[r²SCAN+rVV10] ScPdAs (P4/nmm), (001) surface: electron work function = 3.16 eV
[r2SCAN meta-GGA] tetragonal ZrNi2P2 (I4/mmm, #139): cell volume per atom = 12.9 Å³/atom
[our DFT code (PBEsol)] Si: the Si(001) surface with 1 C, 2 O and 3 H added, structure a568bb: relative energy (starting structure = 0) = 0.78 eV
[r2SCAN meta-GGA] Li2TiF6 (P42/mnm): magnetization M = 0.00 μ_B/atom
[r²SCAN+rVV10] monoclinic BaGa2SiTe6 (C2/c, #15), (010) surface: surface energy per unit area = 0.31 J/m2
[VASP (PBEsol with hybrid band edges)] SnSe with 10^15 silver dopant atoms per cubic centimetre, synthesized at 500 °C with the anion share set to 1: log10 p (cm^-3) = 19.00, acceptor ionisation energy = 0.00916 eV, log10 of the compensating charge density in cm⁻³ = 14.03, thermodynamic supersaturation = -0.679 eV
[DFT (PBE)] cubic ordered Hg0.75Cd0.25Te (P-43m, #215): formation energy per atom = -0.24 eV atom⁻¹
[DFT (PBEsol)] 10 µm of 3C-SiC, doped to 3.5e15 cm⁻³: mixing enthalpy ΔH_mix relative to the binaries = 0.0 meV/atom
[r2SCAN meta-GGA] LaPt3P (P4/nmm): crystal density = 13.58 g/cm3, energy relative to the most stable decomposition products = -9 meV/atom, E_coh = 6.02 eV atom⁻¹, DOS at the Fermi level = 0.37 per eV per atom
[the learned potential PET-MAD (on structures that it relaxed and DFT didn't)] rhombohedral Sr3Sc2O6 (R-3c, #167), ion: H, by: interstitial: H interstitial migration energy Em (machine learning interatomic potential) = 0.42 eV
[r2SCAN meta-GGA] tetragonal MgCuSi (P4/nmm, #129): cell volume per atom = 15.7 Å³/atom
[VASP (PBEsol with hybrid band edges)] GaSb (Zn doping 10^20.62/cm³, Te doping 10^20.3/cm³, growth temp. 700°C, anion share 0.9): log10 p (cm^-3) = 20.33, log10 of the compensating charge density in cm⁻³ = 19.72, log₁₀(solubility/cm⁻³) = 20.69, thermodynamic supersaturation = -0.0743 eV
[r2SCAN meta-GGA] orthorhombic Ba2RhIr3 (Pmna, #53): cell volume per atom = 20.4 Å³/atom
[evGW0] tetragonal CsCaBi (P4/nmm, #129): calculated bandgap energy = 1.99 eV
[r2SCAN meta-GGA] rhombohedral ordered BaSe0.5S0.5 (R-3m, #166): magnetization M = 0.00 μ_B/atom
[PBEsol against the same mixture] hexagonal Er5Pt3 (P63/mcm, #193), compare: mixture: energy above the competing phase assemblage at the GGA-PBEsol level = 21 meV/atom
[r2SCAN meta-GGA] monoclinic LiVO3·H2O (P21, #4): formation energy per atom = -1.94 eV atom⁻¹
[r²SCAN+rVV10] tetragonal Hf3Te2 (I4/mmm, #139): calculated bandgap energy = 0.00 eV
[RPBE] ThHfSb (I4/mmm), (001) surface: DFT-RPBE energy of side-by-side CH4 dissociation products = -0.14 eV
[r²SCAN+rVV10] LaRhSi (P4/nmm): cell volume per atom = 21.0 Å³/atom
[HSE06 hybrid DFT] pyrochlore yttrium digermanate: calculated minimum direct band gap = 5.31 eV
[DFT (PBEsol)] La on 2-plane AlP on GaP(110): log10 of the mid-gap state density = 13.48 per eV and cm², work per unit area to separate the interface into two free surfaces = 2.36 J/m2
[a fit to the RPA's screening (on r²SCAN's bands)] tetragonal MgCdSiSe4 (I-4, #82): range-separation parameter μ = 1.19 Å⁻¹
[r2SCAN meta-GGA] tetragonal YBiV2O8 (I-4m2, #119): formation energy per atom = -2.70 eV atom⁻¹
[r2SCAN meta-GGA] trigonal Eu2H3I (P-3m1, #164) (remark: the magnetic order is undecided): max. atomic moment = 6.67 Bohr magnetons, magnetisation μ0M = 1.47 T, magnetic energy difference ΔE = E_other − EFM (lowest-energy other order) = 1 meV per magnetic atom
[r2SCAN meta-GGA] orthorhombic La2CuO4 (lanthanum copper oxide) (Cmce, #64), O_{i} center: single-atom oxygen binding energy in the host = -0.22 eV, relaxation volume of one O interstitial = 4.5 Å^3, change in the cell's net magnetic moment due to a single oxygen interstitial = 0.00 Bohr magnetons
[DFT-LDA] tetragonal Cu2Sb (dicopper antimonide) (P4/nmm, #129): crystal density = 9.02 g/cm3, DOS at the Fermi level = 0.27 per eV per atom; vs experimental value: density 8.42 g/cm³ (cuprostibite, calculated from cell, natural mineral, X-ray)
[r2SCAN meta-GGA] orthorhombic PaAl4 (Cmmm, #65): crystal density = 5.94 g/cm3, energy relative to the most stable decomposition products = 59 meV/atom, E_coh = 4.32 eV atom⁻¹, DOS at the Fermi level = 0.95 per eV per atom
[r2SCAN meta-GGA] tetragonal ScPd2Si2 (I4/mmm, #139), H_{i} center: single-atom hydrogen binding energy in the host = -0.64 eV, relaxation volume of one H interstitial = 1.7 Å^3, change in the cell's net magnetic moment due to a single hydrogen interstitial = 0.00 Bohr magnetons
[our DFT code (PBE)] Os3Ge/Os(0001) under +2% strain at 285 °C: d-band center εd = -1.64 eV, lowest second-layer exchange energy = 1.61 eV, adsorption energy of CO = -1.98 eV, C–O stretching mode of atop-bound CO = 2003 cm^-1
[diode avalanche simulation with ionisation coefficients from HSE06-matched PBE bands and PBE phonons] 1.8 µm of GaP, doped to 1e16 cm⁻³: BV = 78.1 V
[r2SCAN meta-GGA] orthorhombic Au2PbP2 (Cmcm, #63): formation energy per atom = -0.17 eV atom⁻¹